Computed values

Task: estimate the hybrid DFT (HSE06) result for C on O's site with added H near the interface of amorphous SiO2 on β-Ga2O3(-201) (3.2 Å into β-Ga2O3 from interface 1) (remark: one site in one model; the passivant doesn't stay bonded at the defect; its depth differs with its charge; not checked against measurements).
Answer: binding energy (positive if bound) relative to interstitial H 5.2 Å into the β-Ga2O3 (Fermi level at the CBM of β-Ga2O3) 0.41 eV